a freestanding Hf0.5Zr0.5O2 membrane with (110) faces and 6 cation layers, derived from the tetragonal P42/nmc polymorph (indexed on a 3.6 × 3.6 × 5.2 Å cell, Hf and Zr in alternate planes, with 2 NH3 taken up on each face per 26 Å² cell) was studied in one-shot HSE06 on r2SCAN+rVV10 orbitals and geometries (remark: not checked against measurements; it may have no barrier to the lower form; sensitive to the arrangement of H; only metastable; the k-mesh can miss a band edge), where its ionisation energy I (mean of top and bottom faces) equals 5.61 eV, its electron affinity E_vac − E_C (avg. of both sides) equals 0.61 eV and its computed E_g (counting any surface states) equals 5.0 eV.
Within one-shot HSE06 on r2SCAN+rVV10 orbitals and geometries, a vacuum-separated HfO2 (010) slab containing 4 cation layers and constructed from the monoclinic structure (space group P21/c) (bare) (remark: this method missed its lab check; it may have no barrier to the lower form; only metastable; the k-mesh can miss a band edge) is found to have an average bulk-referenced IP of the two surfaces of 8.88 eV.
a free-standing (001) film of 6 cation layers cut from polar orthorhombic (Pca21) ZrO2 (polar axis c, with 1 × (Cl⁻ added on the positive face and H⁺ added on the negative face) per 27 Å² cell) was studied in HSE06 on r2SCAN+rVV10 geometries (remark: this method missed its lab check; sensitive to the arrangement of H; the k-mesh can miss a band edge), where its bulk-referenced ionization potential of the positively polarized surface equals 7.88 eV and its E_vac − E_VBM(bulk) at the negative polar surface equals 7.55 eV.